Simulation summary

crystal & functional & remark & result \\
\hline
single Zn atom on free-standing monolayer 1H-WSe$_2$ with a V_WSe6 vacancy complex (one W and its six Se neighbours missing) & r²SCAN+rVV10 & this method missed its lab check; the empty opening is metastable & binding strength at the deepest site, measured from the isolated atom (positive if bound) 3.52 eV; energy relative to bulk Zn at its deepest site -1.84 eV; energy relative to an adatom on the pristine sheet at its deepest site -3.34 eV \\
reaction Co(EtCp)2(g) + AlH(CH3)2(g) → CoAl(s) + 2 cyclo[C(CHCH3)CHCHCHCH](g) + 1/2 H2(g) + 2 CH4(g) & ωB97M(2) with measured sublimation enthalpies and rev-vdW-DF2's formation energy of the solid & the same calculation in ωB97M-V missed its lab check & reaction enthalpy ΔH at T = 298 K 0.58 eV \\